Computed values

Crystal  Symmetry  System  Theory  Remark  IP [eV]
AlAsO4  P3121  (10-10) surface, ending in half a plane of AlAs over 2 O, from the bulk band edges  r2SCAN  -  8.48
Ca₄GeSe₅  I4  (110) facet, CaSe termination above CaSe, CaSe and CaSe, from the bulk band edges  HSE06  -  4.87
AsTeSe  C2/m  (512̄) facet, As (out of AsTeSe) termination above TeSe (out of AsTeSe) and AsTeSe, from the bulk band edges  HSE06  -  4.74
trirutile cobalt antimonate  -  (001) facet, half a plane of CoO₂ termination above SbO₂, from the bulk band edges  r²SCAN+U  -  6.56
antiperovskite Na₃OCl  -  (210) facet, NaCl termination above Na₂O, from the bulk band edges  r2SCAN  -  4.45
Ba₃BAsS₇  Pnma  (010) facet, half a plane of S termination above half a plane of S and Ba₃BAsS₃, from the bulk band edges  r²SCAN+rVV10  -  5.94
triclinic zinc molybdate  -  (010) facet, half a plane of O termination above ZnMoO (out of Zn₂MoO₂), half a plane of O and 3 O, from the bulk band edges  HSE06  -  8.59
Ba2LaAlSe5  Cmc21  (010) surface, ending in LaSe over Se, from the bulk band edges  r²SCAN+rVV10  -  5.25
RhSbO₄  I4₁md  (101) facet, Sb termination above O, from the bulk band edges  HSE06  -  4.95
BiZn2VO6  P-1  (001) surface, ending in O (out of VO2) over VO (out of VO2) and O, from the bulk band edges  HSE06  -  8.45
RhF3  R-3c  (01-12) surface, ending in half a plane of F over F and Rh, from the bulk band edges  r2SCAN  -  8.21
M-fergusonite terbium niobate  -  (111̄) facet, O termination above Tb, from the bulk band edges  HSE06  4f levels left out  6.59